Calculated properties

Crystal, Symmetry, Theory, Lowest optical phonon at Γ (negative if imaginary) by r2SCAN [cm⁻¹], Highest phonon at Γ without the LO shift by r2SCAN [cm⁻¹], Lowest phonon among the waves that double the cell (negative if imaginary) by r2SCAN [cm⁻¹], "Most imaginary phonon (negative, or 0 if there is none) by r2SCAN [cm⁻¹]", Top of the phonon spectrum by r2SCAN [cm⁻¹], Mean phonon frequency by r2SCAN [cm⁻¹]
MgHf3N4, Pm-3m, "r²SCAN, harmonic", 140, 542, 102, 0, 613, 350